Calculations on LuAl3O6 in #146 with PBE yield a calculated smallest direct gap of 5.195 eV.
With PET-OMat-S (machine-learned potential), we obtain for SiC in P3m1 a total energy with respect to the P63mc structure of 0.04 meV atom⁻¹.
Calculations on Ga2InB3N6 in #156 with PBE yield an atomic volume of 9.4 Å^3/atom.
With PBEsol, we obtain for α-Fe a C12 of 166.2 GPa, a C44 of 125.4 GPa and a largest atomic spin magnetic moment of 2.084 μ_B. Measurements on it find a C12 of 140 GPa (α, 298 K), a C44 of 116 GPa (α, 298 K) and an ordered moment of 2.175 μB (α, for Fe, 300 K, spin moment).